First-principles data

W (110) (Pm-3n)/AlInP2 (100) (P-4m2) [zincblende (110)] Schottky contact / r2SCAN+rVV10 with HSE06 band edges (remark: this method failed a lab check: a barrier's change between two metals on one substrate) / Φ_Bn: 0.79 eV / Φ_Bp: 1.39 eV
WB2/AlN (10-10) contact / r2SCAN with HSE06 band edges (remark: this method failed its lab check) / Φ_Bn: 2.45 eV / Φ_Bp: 3.16 eV
YIn/c-BN (110) contact / r2SCAN with HSE06 band edges (remark: this method failed its lab check) / Φ_Bn: 2.64 eV / Φ_Bp: 3.14 eV
VIr3 on AlAs(001) / r2SCAN with HSE06 band edges (remark: this method failed its lab check) / Φ_Bn: 0.67 eV / Φ_Bp: 1.32 eV
Fm-3m Co(111) on I4/mmm K2UO4(001) / r2SCAN+rVV10 with HSE06 band edges (remark: this method failed a lab check: a barrier's change between two metals on one substrate) / Φ_Bn: 0.96 eV / Φ_Bp: 2.32 eV
Ti5Sn3/AlN (000-1) contact / r2SCAN with HSE06 band edges (remark: this method failed its lab check) / Φ_Bn: 2.61 eV / Φ_Bp: 3.00 eV
Ni2Si on Si(110), with segregated Ba / r2SCAN with HSE06 band edges (remark: this method failed its lab check) / Φ_Bn: 0.35 eV / Φ_Bp: 0.76 eV
Sn(100) on CdF2(110) (fluorite structure) / r2SCAN+rVV10 with HSE06 band edges / Φ_Bn: 0.43 eV
TaSb2 (001) (C2/m)/SrTiO3 (100) (Pm-3m) Schottky contact / r2SCAN+rVV10 with HSE06 band edges (remark: this method failed a lab check: a barrier's change between two metals on one substrate) / Φ_Bn: 0.12 eV / Φ_Bp: 3.21 eV
Au (001) deposited on HfSiO4 (100) / r2SCAN+rVV10 with HSE06 band edges / Φ_Bn: 3.08 eV
HfW2 (110) (Fd-3m)/AlSb (110) (F-43m) Schottky contact / r2SCAN+rVV10 with HSE06 band edges (remark: this method failed a lab check: a barrier's change between two metals on one substrate) / Φ_Bn: 0.69 eV / Φ_Bp: 0.87 eV
amorphous Zr0.8Ga0.2O1.9/4H-SiC interface / r2SCAN with hybrid band edges (remark: a learned potential made the glass; this method failed a lab check: barrier for electrons) / electron injection barrier: 0.308 eV